According to r²SCAN+rVV10, ScI3 [R-3] (at 300 K) has a frequency below which phonons contribute 50% of κ_L of 30 cm-1 and a frequency below which phonons contribute 90% of κ_L of 75 cm-1.

According to r²SCAN+rVV10, BaIn2Te2S2 [Cccm] (at 300 K) has a third-order force as a percentage of the second-order force for classical thermal displacements of 20, a percentage of the inverse lifetime of heat-carrying phonons due to four-phonon collisions of 13 and a percentage of lattice thermal conductivity from wave-like tunnelling of 7.

According to r²SCAN + spin-orbit coupling, holes in LaSb5O12 [R-3m] has a thermopower at 600 K for a doping level of 1e+18 cm⁻³ of 779 μV K⁻¹, a thermopower at 600 K for a doping level of 1e+19 cm⁻³ of 580 μV K⁻¹, a thermopower at 600 K for a doping level of 1e+20 cm⁻³ of 382 μV K⁻¹ and a thermopower at 600 K for a doping level of 1e+21 cm⁻³ of 186 μV K⁻¹.

According to r²SCAN + spin-orbit coupling, holes in WMoS4 [P-6m2] (remark: The undoped crystal's own electrons and holes change the coefficient by 10 μV/K or more up to 10¹⁸ per cm³ at 900 K, and the second set's often at heavier doping and lower temperature too. Those values hang on the gap, and on giving electrons and holes the same relaxation time. r2SCAN usually makes a gap too narrow. HSE06 gives these bands a gap of 1.34 eV) has a thermopower at 900 K for a doping level of 1e+18 cm⁻³ of 439 μV K⁻¹, a thermopower at 900 K for a doping level of 1e+19 cm⁻³ of 392 μV K⁻¹, a thermopower at 900 K for a doping level of 1e+20 cm⁻³ of 204 μV K⁻¹ and a thermopower at 900 K for a doping level of 1e+21 cm⁻³ of 89 μV K⁻¹.

According to r²SCAN, wulfenite (PbMoO4) [I41/a] has a mean Pb on-site force constant of 70 N/m, a mean Mo on-site force constant of 897 N/m and a mean O on-site force constant of 223 N/m.

At the r²SCAN level, BaMgF4 [Cmc21] shows a refractive index for polarisation parallel to the a-axis of 1.504, an index of refraction for b-polarized light of 1.476 and an index of refraction for c-polarized light of 1.497. In experiments on it, the refractive index is 1.4674 (single crystal, greatest principal value) and the refractive index is 1.458 (at 1064 nm, along c).

According to r²SCAN, Cs3NaPb4 [Cmcm] has a frequency of the highest polar LO mode of 191 cm-1.

At the r²SCAN+rVV10 level, Ba4Se3S [R-3m] shows an rms vibrational amplitude of barium along a single axis at T = 298 K of 0.100 Å, an rms vibrational amplitude of selenium along a single axis at T = 298 K of 0.104 Å and an rms vibrational amplitude of sulfur along a single axis at T = 298 K of 0.105 Å.